When TiHfYKO$_{6}$ in F-43m (at 2 GPa) is calculated with vdW-DF, the CBM effective mass is 0.52 m₀. We ran TASK on C$_{2}$HgN$_{2}$S$_{2}$ in C2/m and found that its CBM effective mass is 1.16 m₀. We ran EV93 on C6H22Br4N2Sn in P-1 (at 2 GPa) and found that its CBM effective mass is 1.33 m₀. We ran GLLB-SC on N in C2/c (at 2 GPa) (remark: doubtful: the differences between the cells may be largely numerical noise or rounding) and found that its CBM effective mass is 2.71 m₀. We ran r2SCAN+rVV10 on BiSr$_{2}$AsO$_{2}$Te$_{3}$ in Cm (remark: doubtful) and found that its CBM effective mass is 0.33 m₀. When Ba$_{3}$GeSe$_{4}$ in P4/mmm (on the lattice of Ba3GeS4) is calculated with DFT (r2SCAN), the CBM effective mass is 0.22 m₀. We ran r2SCAN-L on C14H12F4I2N2 in P21/c and found that its CBM effective mass is 3.20 m₀. When BeMg$_{5}$S$_{3}$Se$_{3}$ in P3m1 is calculated with DFT (PBEsol), the CBM effective mass is 0.23 m₀. When GaS in R-3m (at 4 GPa) is calculated with r2SCAN+D3(BJ), the CBM effective mass is 0.44 m₀. When In$_{2}$BiScO$_{6}$ in P-6m2 is calculated with DFT (r2SCAN), the CBM effective mass is 0.47 m₀. We ran DFT-LDA on Bi$_{2}$Sr$_{3}$S$_{6}$ in R-3m and found that its CBM effective mass is 0.35 m₀. When Y3ScGa4O12 in Pm is calculated with r2SCAN+D3(BJ), the CBM effective mass is 0.53 m₀. We ran DFT (PBEsol) on ordered Y$_{3}$Sc$_{0.5}$In$_{0.5}$N$_{4}$ in P2/m (+1.6% uniaxial strain along [100], other dimensions held) and found that its CBM effective mass is 0.21 m₀. When C$_{6}$H$_{8}$Te$_{4}$ in P1 (at 4 GPa) is calculated with r2SCAN+D3(BJ), the CBM effective mass is 0.74 m₀. We ran r2SCAN+rVV10 on C$_{6}$Cl$_{8}$O$_{4}$ in P-1 and found that its CBM effective mass is 5.54 m₀. When tetragonal MgPbHg2Te4 in I-42m, no. 121 is calculated with hybrid DFT (HSE06), the CBM effective mass is 0.23 m₀. When Mg2CdZnS4 in P3m1 (-1.2% biaxial strain in the (0001) plane) is calculated with hybrid DFT (HSE06), the CBM effective mass is 0.24 m₀. When Sn$_{2}$LaKO$_{6}$ in P4/mmm (-2.4% uniaxial strain along [100]) is calculated with vdW-DF-cx, the CBM effective mass is 0.18 m₀. When Mo$_{3}$S$_{5}$Se in P3m1 is calculated with r2SCAN+D3(BJ), the CBM effective mass is 0.63 m₀. We ran LAK on an ultrathin sheet of ScSb$_{3}$Se$_{4}$Te$_{2}$ and found that its CBM effective mass is 0.23 m₀. When Bi$_{2}$SrO$_{4}$ in C2/m is calculated with rev-vdW-DF2, the CBM effective mass is 0.45 m₀. We ran DFT (PBEsol) on Na5CuAs2 in R-3m and found that its CBM effective mass is 0.14 m₀. When C2ZnN2Se2 in P21/c is calculated with rVV10, the CBM effective mass is 1.12 m₀. When TiCdO$_{3}$ in Pnma is calculated with optB88-vdW (remark: doubtful), the CBM effective mass is 0.83 m₀.